Computed values

Calculations on the Al-Si pair (Al(Si)–Si(N)) in beta-Si₃N₄ (P6₃/m) (charge +2, on the N site with 3 Si at 1.73 Å, atom: N with 2 Si at 1.72 to 1.73 Å and 1 Al at 1.81 Å, 1.8 Å from the defect) with r2SCAN ΔSCF (remark: such values missed their lab check) yield a N 1s binding energy shift with respect to the corresponding site in the pristine bulk of 0.57 eV, a N 1s binding energy minus its site-averaged value in the defect-free lattice of 0.67 eV, an initial-state component of the nitrogen 1s XPS chemical shift, referenced to the same crystallographic site in the defect-free host of 0.88 eV and a screening contribution to the N 1s binding-energy shift with respect to the corresponding site in the pristine crystal of -0.31 eV.
With PBE0-D3(BJ), we obtain for gaseous CuCl(NH3) a magnitude of the dipole moment of 8.77 D, an energy of the highest-lying occupied molecular orbital of -6.65 eV, a calculated HOMO/LUMO gap, ΔE_H-L of 5.34 eV, a zero-point vibrational correction of 105.1 kJ mol⁻¹, a standard entropy S° at 298 K of 292 J/(mol K) and a harmonic wavenumber of the strongest infrared band of 1233 cm^-1.
With HSE06 on r2SCAN geometries, we obtain for an O atom (bonded to 2 In and 1 Ga; 2.92 Å from the defect) at interstitial H (charge -1; as H on metal; nearest metals In at 1.7 Å, Zn at 1.9 Å, Ga at 2.3 Å, Ga at 2.9 Å and In at 3.3 Å) in amorphous multicomponent oxide with In, Ga and Zn cations in a mole ratio of 1:3:2 (remark: such values missed their lab check; a learned potential made the glass; usually not the lowest form at this charge) a ¹⁷O quadrupolar coupling constant C_Q of 3.20 MHz.
Calculations on the CH₂C(O)CHC(C)O/Rh(211) adsorption system with RPBE//rev-vdW-DF2 (remark: the same calculation in rev-vdW-DF2 missed its lab check) yield an E_form (ref. CH₄(g), H₂O(g), H₂(g)) of 7.57 eV.
With HSE06 on r2SCAN geometries (VASP), we obtain for interstitial Ag at the intrinsic stacking fault on (111) in Ge (Fd-3m) (charge +1) (remark: not checked against measurements) a segregation energy at the lowest-energy site in the fault (negative = bound) of -0.249 eV.
With DD-PBE0 on HSE06 geometries, we obtain for C in an interstitial position (Cᵢ) in wurtzite AlN (P6₃mc) (charge +3, spin 1/2, about C3v symmetry, nucleus: Al with 4 N at 1.81 to 1.94 Å and 1 C at 2.24 Å, 2.24 Å from the atom with the most spin, mean of 3 alike) (remark: this charge is never the stable one; a lower, rearranged state exists; the sign means little, as η is near 1) a ²⁷Al quadrupolar coupling constant of -14.3 MHz.
With r2SCAN-D4//ωB97X-D3(BJ), we obtain for the gas-phase ion-pair formation e⁻ + CF3OCF=CF2 → CF2CFO⁻ + CF3⁺ + e⁻ (parent molecule: perfluoro(methyl vinyl ether)) (remark: not checked against measurements) a reaction threshold energy from thermochemistry at 0 K of 9.19 eV.
With HSE06 on r2SCAN geometries, we obtain for an In atom (bonded to 5 O; 3.90 Å from the defect) at an O vacancy holding two H (charge 0; as two H on metals; the missing O was bonded to 3 Zn; nearest metals Zn at 1.6 Å, Zn at 2.1 Å, Zn at 2.3 Å, Zn at 3.1 Å and In at 3.7 Å) in amorphous phase of InGaZnO₄ (270 K/ps quench) (remark: such values missed their lab check, which had only other elements; a learned potential made the glass) a ¹¹⁵In quadrupolar coupling constant C_Q of -245 MHz.
With transition-state theory on optB88-vdW//r2SCAN+rVV10, we obtain for the reaction [C2H3O2]* + CoCp2 → C5H5* + [C2H3O2]Co(C5H5) (CoCp2 = bis(cyclopentadienyl)cobalt) at a full inhibitor layer of acetic acid (bound by AcOH + OH* → C2H3O2* + H2O; 3.4 per nm²) on amorphous SiO2 with 4.1 OH per nm² (1.45 nm² cell, gas at 10 Pa) (remark: not checked against measurements; a higher saddle may lie on the way; from a constrained structure, not a true saddle; one patch of a glass that a learned potential made; the slab has a lower form; with estimated vibrations) a log10 of the net turnover frequency in s⁻¹ at 150 °C, neglecting competing reactions of -9.8, a log10 of the net turnover frequency in s⁻¹ at 250 °C, neglecting competing reactions of -8.2 and a log10 of the net turnover frequency in s⁻¹ at 350 °C, neglecting competing reactions of -7.1.
With rev-vdW-DF2, we obtain for AlH(N(CH₃)₃) adsorbed on Al/Ir-terminated IrAl(110) (remark: a bond is so stretched that an adsorbate may be little more than its pieces) a nearest-neighbour Al_ads–Ir_surf distance of 2.32 Å, a shortest Al(adsorbate)–Al(surface) bond length of 2.78 Å, a nearest-neighbour H_ads–Ir_surf distance of 1.66 Å, an Al–N bond distance in the adsorbate of 2.02 Å and a C–N bond distance in the adsorbate of 1.49 Å.
With PBE0-D3(BJ)//ωB97X-D3(BJ), we obtain for the product-side complex on the gas-phase abstraction pathway from VOCl₃ + H to VOCl₂ + HCl (S = 1/2) (remark: not checked against measurements) an enthalpy relative to the separated reactants at 298 K of -171.8 kJ mol⁻¹.
Calculations on adsorbed Al(CH₃CH(CH₂)CH₃)3 on the aluminum-terminated (110) surface of Al₃Ti with rev-vdW-DF2 (remark: this method missed its lab check) yield an energy of adsorption (negative = exothermic) of -1.11 eV and a formation energy E_f with respect to solid aluminum and gaseous CH₄ and H₂ of 6.69 eV.